Q: What does LDA give for tetragonal (P42/nmc) Hf0.5Zr0.5O2 with La on 3.12% of the cation sites and Ta on 3.12% of the cation sites (stress-free, one quasi-random Hf15Zr15LaTaO64 cell) (remark: not checked against measurements)?
A: The smallest pseudocubic lattice constant is 5.031 angstrom, the middle pseudocubic lattice parameter is 5.037 angstrom and the pseudocubic long-axis length is 5.127 angstrom.

Q: What does PBEsol give for L12 ScPd<sub>3</sub> (Pm-3m) (remark: not checked against measurements)?
A: The electron-phonon coupling constant λ is 0.245, the transport electron-phonon coupling constant λ<sub>tr</sub> is 0.263 and the ω<sub>log</sub> is 13.8 meV.

Q: What does r²SCAN+rVV10 give for the reaction Si-CH3 + NH3 → Si-NH2 + CH4 of one molecule with one Si-CH3 bond in low-k organosilicate glass (SiCOH) with a 1:3 CH3:Si ratio (Si<sub>30</sub>C<sub>10</sub>O<sub>55</sub>H<sub>30</sub> supercell) (one bond chosen as representative, 1.83 Å long, coordination 3 O + 1 C at the attacked Si and 3 H + 1 Si at the leaving C, angles to the bond at that C 108°, 112°, 113°) (remark: this method missed its lab check on reaction energies; the glass is a bond-switching model)?
A: The reaction free energy ΔG (T = 25 °C, p = 1 bar for each gas, byproduct desorbed into the gas) is -0.65 eV, the reaction free energy ΔG (T = 400 °C, p = 1 bar for each gas, byproduct desorbed into the gas) is -0.63 eV and the reaction free energy ΔG (T = 900 °C, p = 1 bar for each gas, byproduct desorbed into the gas) is -0.59 eV.

Task: estimate the HSE06 on r²SCAN+rVV10 geometries result for Gd-substituted polar orthorhombic Hf<sub>0.5</sub>Zr<sub>0.5</sub>O<sub>2</sub> with Gd on 6.25% of cation sites and 1.56% of the O sites vacant to compensate it (polar-phase (001) in-plane lattice, ε<sub>∥</sub> = -1%, this phase in its lowest-energy epitaxial orientation, single quasirandom Hf<sub>15</sub>Zr<sub>15</sub>Gd<sub>2</sub>O<sub>63</sub> supercell) (remark: not checked against measurements).
Answer: energy above the polar Pca2_1 film 0.0 meV per formula unit

Q: What does PBEsol give for Sc-doped m-Hf<sub>0.5</sub>Zr<sub>0.5</sub>O<sub>2</sub> (P21/c), 6.25 cat% Sc, with 1.56% compensating O vacancies (polar-phase (001) in-plane lattice, ε<sub>∥</sub> = 0%, this phase in its lowest-energy epitaxial orientation, single quasirandom Hf<sub>15</sub>Zr<sub>15</sub>Sc<sub>2</sub>O<sub>63</sub> supercell) (remark: not checked against measurements)?
A: The calculated bandgap energy (counting any defect levels) is 3.5 eV.

Task: estimate the HSE06-D3(BJ)//r²SCAN+rVV10 result for the reaction La(NMe2)2* + F* → La vacancy + LaF(NMe2)2(g) at a top La atom (originally bonded to 9 F) on LaF<sub>3</sub>(0001) (lateral cell area of 1.33 nm²) (remark: not checked against measurements; a state may be metastable).
Answer: energy to desorb the etch product 5.48 eV

Task: estimate the RPBE//rev-vdW-DF2 result for the reaction CH3C(O)2CHC(CH3)O* → acac* + O* on Mo(110) (acac: acetylacetonate).
Answer: E<sub>TS</sub> − E<sub>IS</sub>, with the adsorbed reactant as initial state 0.03 eV

Q: What does transition-state theory on r²SCAN+rVV10 give for the reaction triazole → C2H2N3* + H* (by N-H scission, opening one of the surface's Si-O bonds; triazole = 1,2,4-triazole) on methylated amorphous SiO2 (a model of SiOCH), with 2.8 Si-CH3 and 1.4 OH per nm² (1.45 nm² cell, gas at 10 Pa) (remark: this method missed its lab check on sticking probabilities; one patch of a glass that a learned potential made; the slab may have a lower form; with estimated vibrations)?
A: The base-10 logarithm of the Arrhenius A factor for reaction from the adsorbed precursor state in s⁻¹ at 250 °C is 12.1 and the log k (base 10, k in s⁻¹) for the surface reaction from the adsorbed state at 250 °C is -8.4.

Task: estimate the r²SCAN+rVV10 result for (benzene)(1,3-cyclohexadiene)ruthenium adsorbed on bare Ru(0001) (coverage 0.99 per nm², reacted: split into RuC12H13 (on Ru) and H (on Ru), 2 Ru-C and 1 C-H bonds opened) (remark: this method missed its lab check; other products may be lower).
Answer: reaction energy for chemisorption from the gas, with reaction at the surface (negative = exothermic) -3.12 eV

Q: What does ωB97M-V//ωB97X-D3(BJ) give for gaseous GeMe2F2 (name: difluorodimethylgermane) (remark: the ion is at best metastable)?
A: The r.m.s. radius of the attached electron's orbital in the geometry-optimised anion is 1.9 angstrom.

Task: estimate the r²SCAN-D4//PBE0-D3(BJ) result for the gas-phase reaction TaF4(NHtBu) → TaF4 + NHtBu (remark: not checked against measurements).
Answer: BDE at 298 K 370.6 kJ/mol

Q: What does r²SCAN-D4/SMD//B3LYP-D4 with no outer waters give for the aqueous conversion of [Ga(C6H5O7)(OH)(H2O)2]⁻ (octahedral, singlet, ligand bound by 1 alcohol O and 2 carboxyl O, protonated at carboxyl O) to [Ga(C6H5O7)(OH)(H2O)]⁻ (trigonal bipyramidal, singlet, ligand bound by 1 alcohol O and 2 carboxyl O, protonated at carboxyl O) (balanced by liquid water; ligand, in any protonation state: citrate) (remark: not checked against measurements)?
A: The standard Gibbs energy difference (products − reactants) at 25 °C is 3.5 kJ/mol.

Q: What does HSE06 + a hydrogenic model with r²SCAN's band mass give for a Bi atom occupying a Ge lattice site (Bi<sub>Ge</sub>) in alpha-GeTe (remark: spin-orbit coupling matters here, and is left out; this method missed its lab check)?
A: The transition level ε(+1/0) measured from the VBM is 0.73 eV and the transition level ε(+1/0) measured down from the CBM is 0.00 eV.

Q: What does HSE06-D3//r²SCAN+rVV10 give for AlMe3 adsorbed on chlorinated monoclinic HfO2(-111), with 2.3 terminal Cl and 6.9 bridging Cl per nm² (molecular adsorption, coverage 0.76 nm⁻²) (remark: not checked against measurements)?
A: The E<sub>ad</sub> with ½ E(Al2Me6) as the gas-phase reference is -0.21 eV.

Q: What does r²SCAN-D4//ωB97X-D3(BJ) give for the gas-phase ligand exchange Ga(CH3)3 + SiH2I2 → Ga(CH3)2I + SiH2ICH3 (remark: not checked against measurements)?
A: The 298 K reaction enthalpy is -90.2 kJ/mol.

Task: estimate the B3LYP-D4/C-PCM result for the third transition state in the aqueous cleavage of the Si-C bond of SiF3-CH(SiH3)2 (a cluster model of SiC or SiCO) by OH⁻ (3 further explicit waters, etchant at 1 mol/L, associative path; at this point: 4 H transfers).
Answer: Si–C(leaving group) distance 3.780 angstrom and imaginary frequency magnitude 403 cm-1

Q: What does LAK on r²SCAN geometries give for a Zn atom (bonded to 4 O at 1.92 to 2.01 Å) in amorphous In-Ga-Zn oxide (In:Ga:Zn = 1:1:2) (defect-free, quenched sample 1) (remark: such values missed their lab check; a learned potential made the glass)?
A: The ⁶⁷Zn quadrupole coupling C_Q (eQV_zz/h) is 20.8 MHz.

Q: What does r²SCAN give for ZrO<sub>2</sub> (polar orthorhombic, Pca2_1) co-doped with Gd on 6.25% and Sc on 6.25% of cation sites, with charge-compensating vacancies on 3.12% of the O sublattice (fully relaxed, one Zr<sub>28</sub>Gd<sub>2</sub>Sc<sub>2</sub>O<sub>62</sub> special quasirandom structure (SQS), single-domain, x_1 along the long axis and x_3 along P, with P referenced to fluorite) (remark: not checked against measurements; a more distorted form of the stress-free polar phase is lower)?
A: The elastic constant C<sub>44</sub> is 71 GPa, the elastic constant C<sub>55</sub> is 63 GPa and the elastic constant C<sub>66</sub> is 93 GPa.

Q: What does r²SCAN + T-matrix and Boltzmann transport give for a Rh atom occupying an Al lattice site (Rh<sub>Al</sub>) in α-Al<sub>2</sub>O<sub>3</sub> (neutral charge state, isotropic average) (remark: this method missed its lab check)?
A: The κ<sub>ph</sub> (T = 300 K, n<sub>def</sub> = 1 × 10¹⁷ cm⁻³) is 39.5 W/mK, the lattice thermal conductivity (LTC) with 1 × 10^18 defects/cm^3 at T = 300 K is 39.4 W/mK, the lattice thermal conductivity at 300 K for a defect concentration of 1 × 10¹⁹ cm⁻³ is 38.3 W/mK, the lattice thermal conductivity κ<sub>L</sub> (300 K, 1e20 defects/cm³) is 31.4 W/mK and the lattice thermal conductivity κ<sub>L</sub> (300 K, 1e21 defects/cm³) is 16.8 W/mK.

Task: estimate the ωB97M-V/C-PCM//B3LYP-D4 with no outer waters result for the aqueous half-reaction [Sn(C6H4O2)(OH)2(H2O)2] + 2 H⁺ + 2 e⁻ ⇌ [Sn(C6H4O2)(H2O)2] + 2 H2O (ligand, in any protonation state: catecholate) (remark: the same calculation in ωB97M-V/SMD missed its lab check).
Answer: standard electrode potential relative to the standard hydrogen electrode (SHE) 0.32 V

Q: What does HSE06 give for a Si dangling bond (backed by three Si, a centre of the Pb family) near the interface of SiO2 on Si(001) under 1.5% biaxial compression (at a depth of 0.9 Å in the Si from interface 1) (remark: one site in one model)?
A: The total spin magnetization in charge state 0 is 1 μ_B, the Si–Si bond length, the shortest bond of the Si atom, in charge state 0 is 2.3 angstrom, the IAO-based partial atomic charge on Si at total charge 0 is -0.07 e and the largest local magnetic moment by Hirshfeld analysis, on Si, charge state 0 is 0.56 μ_B.

Task: estimate the r²SCAN-D4//ωB97X-D3(BJ) result for the removal of one fluorine atom from an isolated RuHF<sub>3</sub> molecule to leave RuHF<sub>2</sub> (remark: not checked against measurements; a ground state's spin is unsure).
Answer: bond strength (BDE, 0 K) 3.30 eV

Q: What does r²SCAN give for the Σ17 (223)[1-10] symmetric tilt grain boundary in fluorite CoSi2 (remark: may include another fault beside the boundary; a lower structure may exist; may depend on the cell's size; the boundary is a wide layer)?
A: The r<sub>void</sub>,max (void center to nearest nucleus) is 2.31 angstrom.

Q: What does LAK on r²SCAN geometries give for Ge (Fd-3m) with Bi on 0.463% of the Ge sites (2.0×10²⁰ cm⁻³) (periodic array of neutral dopants, at the undoped r2SCAN lattice, no spin-orbit coupling, conduction band edge taken at L) (remark: not checked against measurements; the sampled k-points may miss some valleys)?
A: The ε<sub>F</sub> − ε<sub>c</sub> is 0.179 eV.